Computed values

At the GGA-PBEsol level, intermetallic ZnRh2Pt [#139] shows an incompressibility of 244 GPa.

At the rVV10 level, gallium aluminum telluride (Ga2AlTe3) [#12] (+1.2% uniaxial strain along [010]) shows a calculated VBM–CBM gap of 0.8 eV.

According to PBEsol+SOC, Heusler MnCo2Si [Fm-3m] (-1% biaxial strain in the (001) plane) has a density of states N(E) averaged over approximately EF ± 0.2 eV of 0.305 states/eV per atom, a maximum spin magnetic moment on a single atom of 2.935 μB and a largest orbital moment magnitude on any atom of 0.026 μB. As measured, unstrained MnCo2Si (L21, Fm-3m) has an ordered moment of 3.6 μB (for Mn).

At the SevenNet-l3i5 (machine-learned potential) level, Na2Ga2SeTe3 [#5] shows a cell volume per atom of 33 Å3/atom.